Computed values

Crystal, Symmetry, Functional, Result
Mn6CoNi3, P4mm, MEAM (force field), shear modulus (VRH average) 55.41 GPa; Young's modulus E in the Hill approximation 148.8 GPa; elastic modulus C11 251.6 GPa; elastic modulus C12 90.47 GPa; elastic modulus C13 130.5 GPa; elastic modulus C33 208.8 GPa
Ir7Sn, Fm-3m, SG4, shear modulus (VRH average) 198.0 GPa; Young's modulus E in the Hill approximation 498.8 GPa; elastic modulus C11 548.0 GPa; elastic modulus C12 244.3 GPa; elastic modulus C44 236.5 GPa; Poisson's ratio νH in the Hill approximation 0.259